Crystal  Symmetry  Theory  Result
ordered Ba₀.₂₅Sr₀.₇₅Zn  P4/mmm  r²SCAN  formation energy -0.16 eV/atom
Ag1 O6 Sb1 Sr2  P2₁/c  r²SCAN  electrons per atom (filled shells, O 2p) 5.1; band centre from the valence band top (filled shells, O 2p) -1.83 eV
Rb2NaPu3O12  R-3m  r2SCAN shifted to the HSE06 gap  calculated onset above band gap 0.40 eV; onset of direct absorption at 10 per μm 3.02 eV; direct absorption at 589 nm 0.00 per μm; efficiency of an ideal solar cell 0.5 μm thick by direct absorption 6.1 %
Ra2 Te3  P1̄  r2SCAN+rVV10 shifted to the HSE06 gap  refractive index at 589 nm (at 53° from a) 2.48; refractive index at 589 nm (at 29° from c) 2.51; refractive index at 589 nm (at 52° from b) 6.48
Ca1 Ir4 Mg8  I4/mmm  r²SCAN  field gradient Vzz (Ca) 0.75 ×10²¹ V/m²; field gradient's asymmetry (Ca) 0.00; quadrupole coupling size (Ca) 0.737 MHz; highest NQR line (Ca) 0.158 MHz
V2OF4  C2/c  r2SCAN+U  shear modulus 43.9 GPa; Young's modulus 113 GPa; Poisson ratio 0.28; density 3.93 g/cm³; hydrostatic bulk modulus 80.5 GPa; universal anisotropy index 1.7
Bi12 Ca1 Rh4  Im3̄  r2SCAN+rVV10  nearest neighbours (Rh–Bi) 2.72 Å; nearest neighbours (Ca–Bi) 3.60 Å
Rb2TlPuO6  I4/mmm  r²SCAN  hole mass (in the ab plane) 4.6 m_e; hole mass (along c) 1.6 m_e
Ni1 Pt15 Zn4  P4/mmm  r²SCAN  states at the Fermi level per eV per atom of its element (Ni 3d) 1.85; states at the Fermi level per eV per atom of its element (Pt 5d) 0.87; states at the Fermi level per eV per atom of its element (Zn 3d) 0.015
C₁₂H₁₂O₃S  P1̄  r2SCAN+rVV10  electron effective mass 4.70 m_e
HgGa2Se2  R-3m  GW (G₀W₀@r2SCAN)  calculated least direct gap 2.23 eV; quasiparticle weight at valence top 0.78; quasiparticle weight at conduction bottom 0.80; calculated band gap with spin-orbit coupling 2.20 eV; calculated least direct gap with spin-orbit coupling 2.20 eV
AgAlSnTe4  I-4  r2SCAN+rVV10  electron density of states mass 0.39 m_e; effective density of conduction states at 300 K 6.1e+18 per cm³; distance to the next conduction band 1.27 eV; hole mass 0.51 m_e; hole density of states mass 1.1 m_e; effective density of valence states at 300 K 2.9e+19 per cm³